DFT results

Task: estimate the GGA-PBEsol result for the WC-type molybdenum monocarbide (11-20) surface (d_slab = 8.7 Å).
Answer: E_surf 3.75 J m-2

Q: What does GGA-PBEsol give for the Heusler GaMnCo2 (110) surface (d_slab = 6.0 Å)?
A: The E_surf is 2.44 J m-2.

Q: What does GGA-PBEsol give for the (11-20) surface of CoCuSn2 (P-3m1) (6.0 Å film)?
A: The E_surf is 1.31 J m-2.

Q: What does DFT-LDA give for the Zn2SrN2 (11-20) surface (P-3m1) (d_slab = 3.6 Å) (remark: doubtful: it includes the strain energy of another functional's geometry)?
A: The E_surf is 1.19 J m-2.